First-principles data

When Mo_Al at the Σ5 (310)[001] STGB of CsCl-type RuAl (on an Al site at a distance of 3.2 Å from the grain boundary plane, 1 solute atom per 0.84 nm² of boundary) is calculated with r²SCAN (remark: not checked against measurements), the ΔE_seg from a substitutional site in bulk RuAl (negative = attractive) is 0.42 eV.